Simulation summary

Mo-doped In<sub>2</sub>O<sub>3</sub> (Ia-3, 9.5×10²⁰ cm⁻³, 3.12% of In sites substituted), periodic array of neutral dopants, site beside 6 O, at the undoped r2SCAN lattice, site symmetry -3, no spin-orbit coupling / r2SCAN (remark: not checked against measurements; another form is close in energy, and other methods may prefer it; dopant states pin the Fermi level, so the carrier count is an estimate) / mean energy of the minority-spin Mo d level in the conduction band (above the valence band edge): 4.92 eV / bottom of the minority-spin Mo d level in the conduction band (above the valence band edge): 4.65 eV / top of the minority-spin Mo d level in the conduction band (above the valence band edge): 5.22 eV / filling of the minority-spin Mo d level in the conduction band: 0.0 % / share on Mo of the minority-spin Mo d level in the conduction band: 55 %
Zn2SnO4 (P4122) with Mo on 6.25% of the Sn sites (7.7×10²⁰ cm⁻³), periodic array of neutral dopants, at the undoped r2SCAN lattice, no spin-orbit coupling / r2SCAN (remark: not checked against measurements) / mean energy of the minority-spin Mo d level in the conduction band (above the valence band edge): 3.98 eV / bottom of the minority-spin Mo d level in the conduction band (above the valence band edge): 3.54 eV / top of the minority-spin Mo d level in the conduction band (above the valence band edge): 4.50 eV / filling of the minority-spin Mo d level in the conduction band: 0.0 % / share on Mo of the minority-spin Mo d level in the conduction band: 67 %